formula, symmetry, system, functional, remark, result
ligand-exchange pathway from TaH(CH3O)4 + SiH4 to TaH2(CH3O)3 + SiH3OCH3 in the gas phase, -, -, PW6B95-D3(BJ)//ωB97X-D3(BJ), not checked against measurements; the saddle lies below the separated products, "activation enthalpy at 298 K (from separated reactants, singlet path) 27.6 kJ/mol"
wet-etch step in which HF and H3O⁺ in water jointly break the In-O bond of the In2O3 cluster model InF2(H2O)-OIn(OH)2(H2O), -, "3 further explicit waters, etchant at 1 mol/L, its parts already together, a path on which the metal first binds the new group", ωB97M-V/C-PCM//B3LYP-D4, "this method missed its lab check; the metal has fewer neighbors than in many solids, so may react far more easily than its film; the metal may hold too few waters; ωB97M-V's barriers on metals are below measured ones; forms with a further bridge, which can be much lower, were left out", "Gibbs energy barrier at 25 °C (largest rise from the reactants or any minimum reached first) 41.6 kJ/mol; log10 of the Eyring rate per bond in s⁻¹ (25 °C, 1 mol/L of preassociated etchant) 5.5"
monoclinic HfO2, -, "hafnium vacancy next to an oxygen vacancy (V_Hf–V_O), on the O site with 3 Hf neighbours at a mean 2.08 Å, net spin 2 μB at charge +2 and 1 μB at charge +1", DD-r²SCAN, from an extrapolated curve; such values missed their lab check, "relaxation energy (charge +2, from the geometry of charge +1) 1.28 eV; Huang Rhys factor (charge +2, from the geometry of charge +1) 37"
the reaction H2O2* → OOH* + H* on Rh(111) precovered with 3.0 PF3 per nm², -, 1.01 nm² cell, rev-vdW-DF2, "this method missed its lab check on clean surfaces' barriers; an adsorbed state may be short-lived; only an estimate, as no saddle converged; further bonds break past the saddle", reverse activation barrier from the separately adsorbed products 0.68 eV
orthorhombic Hf0.5Zr0.5O2 between W(001) electrodes with 6.0 more O per nm², -, "W atom (bonded to 1 C at 1.92 Å, 2 O at 2.00 to 2.15 Å and 5 W at 2.71 to 3.40 Å; bonded to the added C; 0.3 Å outside the electrode's outer plane that the polarization points towards) at C on O's site (in the electrode's outer plane that the polarization points towards) in a stack", LAK ΔSCF on r²SCAN geometries, "atoms' shifts narrowly missed their lab check; one small model of the interface; the stack has a lower, rebuilt form; atoms move off their sites", "core-level W 4f7/2 binding energy (from the Fermi level, calibrated to one measured line) 31.65 eV; core-level W 4f binding-energy shift (relative to the mean line inside the electrode without the defect) 0.62 eV"
ZnO, -, "iridium dopant on a zinc site (Ir_Zn), charge +2, spin 1/2, about Cs symmetry, nucleus: O with 1 Ir at 1.92 Å and 3 Zn at 2.03 to 2.11 Å, 1.92 Å from the atom with the most spin", r²SCAN on HSE06 geometries, sensitive to the k-mesh; in a test radical the isotropic part was over 25% off the all-electron value, isotropic ¹⁷O hyperfine coupling a -25.2 MHz; axial ¹⁷O hyperfine coupling b (A∥ = a + 2b) -16.0 MHz
isolated antimony adatom on the clean (0001) face of alpha-phase Al2O3, -, -, DFT (PBEsol), not checked against measurements, adsorption energy from the free atom (negative if bound) -1.167 eV
bare (100) facet of ZrN, -, "etch step *Zr + *NH2 + HCl(g) → *Zr-Cl + NH3(g) (HCl turning NH2 into NH3; once the site has reacted with 2 HCl), 1.36 nm² cell", r²SCAN+rVV10, not checked against measurements; a barrierless path may exist; a higher saddle may lie on the way; the saddle covers only a later part of the step; the saddle covers only part of the step, reverse barrier (from the adsorbed products) 1.95 eV
ferroelectric t-BaTiO3(001) (P4mm) between (001)-oriented aluminum plates with no voltage across them, -, "16 cation planes thick, ending in TiO2 below and BaO above, fcc Al strained to fit the film, started as one domain, polarized toward the top interface, polarity named as it started, planes counted from the interface that the polarization points away from", r²SCAN+rVV10, "not checked against measurements; the film split into two opposed domains, so its polarization and field are only means; an electrode reconstructed", mean cation Bader charge in cation plane 7 2.26 e; mean cation Bader charge in cation plane 8 1.55 e; mean cation Bader charge in cation plane 9 2.25 e; mean cation Bader charge in cation plane 10 1.55 e; mean cation Bader charge in cation plane 11 2.26 e; mean cation Bader charge in cation plane 12 1.56 e
AlH(CH3)2 on Al/Ir-terminated IrAl(110) with 3.9 preadsorbed Al atoms/nm², -, 1.02 nm² cell, r²SCAN+rVV10//rev-vdW-DF2, the same calculation in rev-vdW-DF2 missed its lab check on clean surfaces; it may split as it lands, adsorption energy (negative if bound) -2.05 eV
P42/nmc tetragonal Hf0.5Zr0.5O2 containing 6.25% magnesium and 12.5% niobium on the metal sites, -, "stress-free, one quasi-random Hf13Zr13Nb4Mg2O64 cell", DFT (PBEsol), "the same calculation in r2SCAN+rVV10 missed its lab check; the tetragonal cell is distorted, and is tetragonal only on average", mean static permittivity (at fixed strain) 44.7; lowest principal static permittivity (at fixed strain) 20.5; middle principal static permittivity (at fixed strain) 49.0; highest principal static permittivity (at fixed strain) 64.7
a-ZrO2/a-Al2O3 stack, -, O atom (bonded to 4 Zr at 2.04 to 2.30 Å; 2.4 Å from the defect's centre; 6.0 Å into the amorphous ZrO2 from the other interface) at an O vacancy (charge +1; spin moment 1 μB; 5.7 Å into the amorphous ZrO2 from the interface) in a stack, r²SCAN ΔSCF on HSE06 geometries, atoms' shifts narrowly missed their lab check; one small model of the interface; the mean of any spin-split line, core-level O 1s binding-energy shift (relative to the same atom without the defect) 0.43 eV
clean m-ZrO2(-111), -, "surface Zr atom (bonded to 6 O, and to Cl of the adsorbate; 1.3 Å below the adsorbate-free surface's top heavy atom; one of 2 alike) beside intact adsorbed MoOCl4, coverage 0.75 per nm²", HSE06 ΔSCF on r²SCAN+rVV10 geometries, "its lab check passed, but had no case like this; partly dissociated, with a bond stretched by over 18%; its calibration, in a metal, may not carry over; less sure for a transition metal in a compound", "core-level Zr 3d5/2 binding energy (from the vacuum level of the adsorbate-free surface, calibrated to one measured line) 186.79 eV"
α-cristobalite SiO2(101) surface with 4.9 single silanol groups per nm², -, "surface O atom (bonded to Si, and to Al of the adsorbate; 0.4 Å below the adsorbate-free surface's top heavy atom) beside the adsorbed product of the step O-AlEt2* → O-AlHEt* + CH2=CH2 (earlier: AlEt3 monomer binds at O-H and loses Et as C2H6), coverage 0.61 per nm²", r²SCAN+rVV10, the product may have lower forms, bond length O-Si 1.59 Å; bond length O-Al (to the adsorbate) 1.74 Å
IrSi, Pnma, interstitial chlorine (Cl_i) diffusion, r2SCAN meta-GGA, "not checked against measurements; the small cell strains the interstitial, raising its energy; the small cell strains the saddle, raising its energy", migration barrier for diffusion in three dimensions (without zero-point energy) 1.30 eV; migration barrier for diffusion in three dimensions (with zero-point energy) 1.28 eV
"Ge(111), with one H on each top Ge atom", -, "etch step (*Ge)3GeBr + H2O(g) → (*Ge)2GeBr(OH) + *GeH (H2O breaking the Ge-Ge back bond), 1.25 nm² cell", r²SCAN+rVV10, -, zero-point correction to the activation barrier (from the adsorbed state) -0.12 eV; zero-point correction to the transition-state energy (relative to the separated reactants) -0.08 eV; zero-point correction to the adsorption energy before reaction 0.05 eV; zero-point correction to the reaction energy (from the separated reactants to the product) 0.00 eV
Si, -, "gallium on a lattice site next to a nickel interstitial defect (Ga_Si–Ni_i), charge 0, spin 1/2, about Cs symmetry, nucleus: Si with 4 Si at 2.34 to 2.36 Å, 4.47 Å from the atom with the most spin, mean of 2 alike", HSE06 hybrid DFT, the isotropic part lacks core polarization, isotropic ²⁹Si hyperfine coupling a -7.50 MHz; axial ²⁹Si hyperfine coupling b (A∥ = a + 2b) -1.92 MHz
SiO2 on the polar faces of 4H-SiC, -, C atom (bonded to 2 H at 1.08 to 1.09 Å and 2 Si at 1.95 to 1.98 Å; bonded to the added H; 0.7 Å into the amorphous SiO2 from the interface at the Si face (0001) of 4H-SiC) at interstitial H (charge 0; spin moment 1 μB; 1.2 Å into the amorphous SiO2 from the interface at the Si face (0001) of 4H-SiC) in a stack, PBEsol ΔSCF on HSE06 geometries, atoms' shifts narrowly missed their lab check; one small model of the interface; the mean of any spin-split line; includes this model's interface dipole, core-level C 1s binding-energy shift (relative to the mean line inside the 4H-SiC without the defect) 0.15 eV
amorphous In-Zn-O with In:Zn = 1:5, -, "Zn atom (bonded to 4 O; 3.59 Å from the defect) at interstitial H (charge -1; as a hydroxyl; nearest metals Zn at 2.5 Å, Zn at 2.5 Å, Zn at 2.5 Å, Zn at 2.6 Å and Zn at 3.1 Å)", r2SCAN meta-GGA, "not checked against measurements; a learned potential made the glass; it may ionize in a larger cell; metals trap two of the electrons, and in HSE06 such forms are almost never as stable as charge +1; without the cell's charged background, about 0.2 eV higher per unit of positive charge; with the core hole its sign may differ", initial-state Zn 1s binding-energy shift (relative to its element's mean in the defect-free film) -0.28 eV; initial-state Zn 1s binding-energy shift (relative to the same atom without the defect) -0.17 eV
first transition state in the aqueous cleavage of the Si-O bond of Si(OSiH3)(OH)2-OH (a cluster model of SiO2) by HF with H3PO4, -, "3 further explicit waters, etchant at 1 mol/L, its parts already together, associative path; at this point: Si-F forms and H transfer", ωB97M-V/SMD//B3LYP-D4, -, Si-O Wiberg bond order (bond to the leaving group) 0.71; intrinsic atomic orbital charge on the central Si 1.91 e; intrinsic atomic orbital charge on the leaving O -0.88 e; Si-F Wiberg bond order (forming bond) 0.22
non-polar orthorhombic (Pbcn) HfO2 with Al on 6.25% of the cation sites and H on 3.12% of the anion sites, -, "stress-free, one quasi-random Hf30Al2O62H2 cell", DFT-LDA, not checked against measurements, energy relative to the polar Pca21 phase 113.4 meV per formula unit
Zn4SeS3, P-43m, "platinum dopant on a zinc site (Pt_Zn), an ordered alloy", DD-RSH-CAM, a charge may not be stable; a further charge may be stable, highest stable charge 2 e
reaction Hf(MeCp)2N* → Hf(MeCp)2* + N* on Hf/N-terminated HfN(100), -, -, harmonic transition-state theory on r²SCAN+rVV10//rev-vdW-DF2, "the same calculation in rev-vdW-DF2 missed its lab check on barriers; the barrier may be far too high, as the path may not begin at the reactant's lowest pose", "log10 of the backward rate constant in s⁻¹ (300 °C, per site at unit coverages) 8.7"
transgranular (lattice) diffusion of Mg in fcc Cu, -, -, r2SCAN meta-GGA, this method missed its lab check, migration barrier of the pair of substitutional Mg and a vacancy on Cu sites 0.77 eV
H2 on the (321) surface of molybdenum precovered with 3.6 N(CH3)2 species per nm², -, 1.11 nm² cell, rev-vdW-DF2, an adsorbed state may be short-lived; it may split as it lands, shortest bond from adsorbate H to surface Mo 1.89 Å; H-H bond length within the adsorbate 0.89 Å
the third transition state in the aqueous cleavage of the Si-O bond of Si(OSiH3)2(O⁻)-OSiH3 (a cluster model of SiO2 in an alkali) by water (helped by H3PO4), -, "3 further explicit waters, etchant at 1 mol/L, associative path; at this point: H transfer", ωB97M-V/SMD//B3LYP-D4, -, Si-O Wiberg bond order (bond to the leaving group) 0.43; intrinsic atomic orbital charge on the central Si 1.85 e; intrinsic atomic orbital charge on the leaving O -0.91 e
"Cr/Ru(0001) (single adatom, 1 ML H in fcc hollows)", -, -, RPBE, the same calculation in r2SCAN+rVV10 missed its lab check on barriers, hopping diffusion barrier in the easiest direction 0.240 eV
amorphous In-Ga-Zn-O (In:Ga:Zn = 2:1:2), -, "In atom (bonded to 4 O; 3.83 Å from the defect) at an O vacancy holding one H (charge -1; as H on metal; the missing O was bonded to 1 In, 1 Ga and 1 Zn; nearest metals Ga at 1.8 Å, Zn at 1.9 Å, Zn at 2.5 Å, In at 2.7 Å and Ga at 3.6 Å)", LAK on r²SCAN geometries, "such values missed their lab check, which had only other elements; a learned potential made the glass; it may ionize in a larger cell; metals trap two of the electrons, and in HSE06 such forms are almost never as stable as charge +1", quadrupole coupling C_Q of ¹¹⁵In 214 MHz
2H-MoSe2, P63/mmc, Gd on Mo's site, HSE06 hybrid DFT, a charge may not be stable; not checked against measurements; 4f levels left out, transition level above valence band (-2/-3) 1.34 eV; transition level below conduction band (-2/-3) 0.07 eV
"SiMe4 adsorbed on bare TiN(111), ending in Ti", -, "coverage 1.08 per nm², reacted: split into SiC4H7 (on Ti) and 5 × H (on Ti), 5 C-H bonds opened", r²SCAN+rVV10, this method missed its lab check; the slab's magnetism is unchecked; the slab's magnetism is probably much exaggerated; other products may be lower, reactive adsorption energy from the gas (negative if exothermic) -5.45 eV
amorphous In-Ga-O with In:Ga = 1:1, -, "O atom (neighbours Ga at 1.84 Å (which has 4 O), Ga at 2.08 Å (5 O), Ga at 2.18 Å (5 O), In at 2.23 Å (6 O)), defect-free, quenched sample 8", LAK ΔSCF on r²SCAN geometries, not checked against measurements; a learned potential made the glass, core-level O 1s binding-energy shift (relative to its element's mean in the defect-free film) -0.21 eV
hexagonal La2O3, -, "aluminum dopant on a lanthanum site next to a germanium dopant on a lanthanum site (Al_La–Ge_La), charge 0, spin 1/2, about C1 symmetry", r²SCAN on HSE06 geometries, this charge is never the stable one, net spin on all the Al atoms 0.01 electrons; net spin on all the Ge atoms 0.49 electrons; net spin on all the La atoms 0.04 electrons; net spin on all the O atoms 0.47 electrons